First-principles data

| formula | space group | system | functional | result |
|---|---|---|---|---|
| InAl2N3 | P3m1 | ε = +3% along [0001], all other strain components zero | DFT (r2SCAN) | average nearest-neighbor distance ⟨d_NN⟩ 1.947 angstrom; shortest Al–neighbor distance in the first coordination shell 1.887 angstrom; longest Al–neighbour distance in the first coordination sphere 1.970 angstrom |
| Ca4SnN4 | P-1 | on the lattice of Ca4TiN4 | DFT (r2SCAN) | average nearest-neighbor distance ⟨d_NN⟩ 2.193 angstrom; ⟨d⟩ from the Sn site to its 4 NNs 2.079 angstrom |
| Hg3Mg3S5Te | P3m1 | lattice fixed to that of Cd3Mg3S5Te | DFT (r2SCAN) | average nearest-neighbor distance ⟨d_NN⟩ 2.508 angstrom; ⟨d⟩ from the Hg site to its 4 NNs 2.627 angstrom |
| CdCN2 | R-3m | +1.6% (11-20) biaxial strain, out-of-plane dimension fixed | hybrid DFT (HSE06) | average nearest-neighbor distance ⟨d_NN⟩ 1.524 angstrom; shortest N–neighbor distance in the first coordination shell 1.229 angstrom; longest N–neighbour distance in the first coordination sphere 1.229 angstrom |
| Al4ZnGa | P4/mmm | lattice fixed to that of Mg4ZnGa | DFT (r2SCAN) | average nearest-neighbor distance ⟨d_NN⟩ 2.929 angstrom; average distance from the Al site to its first coordination shell 3.069 angstrom |
| SrZrN2 | P4/nmm | lattice fixed to that of SrTiN2 | DFT (r2SCAN) | average nearest-neighbor distance ⟨d_NN⟩ 2.075 angstrom; ⟨d⟩ from the Zr site to its 5 NNs 2.059 angstrom |
| GaAl2As2Sb | I-4m2 | ε = +2.25% along [100], all other strain components zero | DFT (r2SCAN) | average nearest-neighbor distance ⟨d_NN⟩ 2.522 angstrom; shortest Al–neighbor distance in the first coordination shell 2.492 angstrom; longest Al–neighbour distance in the first coordination sphere 2.650 angstrom |
| Ce2O2Se | P-3m1 | on the lattice of Ce2O2S | DFT-PBEsol | average nearest-neighbor distance ⟨d_NN⟩ 2.424 angstrom; ⟨d⟩ from the Se site to its 6 NNs 2.951 angstrom |
| Sr2LaNi | P4mm | lattice fixed to that of Ca2LaNi | DFT (r2SCAN) | average nearest-neighbor distance ⟨d_NN⟩ 3.128 angstrom; average distance from the Sr site to its first coordination shell 3.752 angstrom |
| hexagonal LiO | P6_3/mmc | +2% (11-20) biaxial strain, out-of-plane dimension fixed | DFT (r2SCAN) | average nearest-neighbor distance ⟨d_NN⟩ 1.794 angstrom; shortest O–neighbor distance in the first coordination shell 1.532 angstrom; longest O–neighbour distance in the first coordination sphere 1.532 angstrom |
| ordered Cd0.5Hg0.5S | Pmc2_1 | lattice fixed to that of MgHgS2 | DFT (r2SCAN) | average nearest-neighbor distance ⟨d_NN⟩ 2.501 angstrom; ⟨d⟩ from the Cd site to its 4 NNs 2.497 angstrom |
| SnGeSeTe | P2_1/m | ε = +2% along [010], all other strain components zero | r²SCAN+rVV10 | average nearest-neighbor distance ⟨d_NN⟩ 2.699 angstrom; shortest Te–neighbor distance in the first coordination shell 2.782 angstrom; longest Te–neighbour distance in the first coordination sphere 2.934 angstrom |
| NbAuAl | P-6m2 | lattice fixed to that of HfAuAl | DFT (r2SCAN) | average nearest-neighbor distance ⟨d_NN⟩ 2.703 angstrom; ⟨d⟩ from the Nb site to its 14 NNs 3.036 angstrom |
| SrAl2S4 | I422 | on the lattice of BaAl2S4 | DFT (r2SCAN) | average nearest-neighbor distance ⟨d_NN⟩ 2.414 angstrom; ⟨d⟩ from the Sr site to its 8 NNs 3.298 angstrom |
| HgSe | P4_2/mnm | lattice fixed to that of HgS | DFT (r2SCAN) | average nearest-neighbor distance ⟨d_NN⟩ 2.524 angstrom; ⟨d⟩ from the Se site to its 4 NNs 2.578 angstrom |
| LiAlI4 | I-4 | -1.5% (100) biaxial strain, out-of-plane dimension fixed | hybrid DFT (HSE06) | average nearest-neighbor distance ⟨d_NN⟩ 2.587 angstrom; shortest I–neighbor distance in the first coordination shell 2.548 angstrom; longest I–neighbour distance in the first coordination sphere 2.785 angstrom |
| Li2Ga2S3Se | C2 | [001], [010] shear strain component = +4.5% | DFT (r2SCAN) | average nearest-neighbor distance ⟨d_NN⟩ 2.330 angstrom; shortest Se–neighbor distance in the first coordination shell 2.391 angstrom; longest Se–neighbour distance in the first coordination sphere 2.554 angstrom |
| Mn2OSe | I-42d | on the lattice of Cd2OSe | DFT (r2SCAN) | average nearest-neighbor distance ⟨d_NN⟩ 2.309 angstrom; ⟨d⟩ from the Mn site to its 2 NNs 2.180 angstrom |
| Ba3SrAu2O4Br2 | Cm | lattice fixed to that of Ba3SrAu2O4I2 | DFT (r2SCAN) | average nearest-neighbor distance ⟨d_NN⟩ 2.438 angstrom; ⟨d⟩ from the Br site to its 18 NNs 3.960 angstrom |
| Nb4Ti3Mo2 | P-3m1 | lattice fixed to that of Nb4W3Mo2 | DFT (r2SCAN) | average nearest-neighbor distance ⟨d_NN⟩ 2.749 angstrom; average distance from the Ti site to its first coordination shell 2.931 angstrom |
| RbMg4As3 | P4/mmm | lattice fixed to that of RbMg4Sb3 | DFT (r2SCAN) | average nearest-neighbor distance ⟨d_NN⟩ 2.900 angstrom; average distance from the As site to its first coordination shell 2.782 angstrom |
| PdO2 | P-3m1 | on the lattice of NiO2 | r²SCAN+D3(BJ) | average nearest-neighbor distance ⟨d_NN⟩ 1.964 angstrom; ⟨d⟩ from the Pd site to its 6 NNs 1.964 angstrom |
| Ga2AlAs3 | P3m1 | +3.6% (0001) biaxial strain, out-of-plane dimension fixed | hybrid DFT (HSE06) | average nearest-neighbor distance ⟨d_NN⟩ 2.498 angstrom; shortest Al–neighbor distance in the first coordination shell 2.497 angstrom; longest Al–neighbour distance in the first coordination sphere 2.523 angstrom |
| ordered In0.5Ga0.5S | R3m | ε = +1% along [0001], all other strain components zero | r²SCAN+D3(BJ) | average nearest-neighbor distance ⟨d_NN⟩ 2.429 angstrom; shortest Ga–neighbor distance in the first coordination shell 2.370 angstrom; longest Ga–neighbour distance in the first coordination sphere 2.442 angstrom |